Calculated properties

At the r²SCAN level, inverse perovskite Sr3SnO shows a V/N of 27.4 Å³ per atom.

At the r2SCAN+D3(BJ) level, monoclinic RhTeBr (P21/m) shows a V/N of 24.3 Å³ per atom.

At the HSE06 level, monoclinic Ag3ICl2Br6 (C2/m) shows a V/N of 32.2 Å³ per atom.

At the GGA-PBEsol level, triclinic TaIr2 intermetallic (P-1) shows a V/N of 15.1 Å³ per atom.